{"formula": "Rb2LiCrI6", "sg": "P-3m1", "case": "under biaxial strain of -0.75% in the (0001) plane", "xc": "MACE-MPA-0 (machine-learned potential)", "volume [Å³ per atom]": 39.8}
{"formula": "Nb2MoTe6", "sg": "C2/m", "xc": "r²SCAN+rVV10", "volume [Å³ per atom]": 27.0}
{"formula": "CoCuIn", "sg": "I4mm", "xc": "HSE", "volume [Å³ per atom]": 13.9}
{"formula": "HfTiMoPd", "sg": "P4mm", "case": "+2.4% biaxial strain in the (001) plane", "xc": "PET-OMat-S (machine-learned potential)", "volume [Å³ per atom]": 17.5}
{"formula": "TaPb2", "sg": "Fddd", "xc": "PET-OMat-S (machine-learned potential)", "volume [Å³ per atom]": 24.7}
{"formula": "HfNbS4", "sg": "P-3m1", "case": "+2.4% uniaxial strain along [1-100]", "xc": "r²SCAN+rVV10", "volume [Å³ per atom]": 21.2}
{"formula": "Ti8Ni3Ag", "sg": "P4/mmm", "xc": "GGA-PBEsol", "volume [Å³ per atom]": 14.8}
{"formula": "MoPt3", "sg": "P6_3/mmc", "xc": "MEAM (force field)", "volume [Å³ per atom]": 14.8}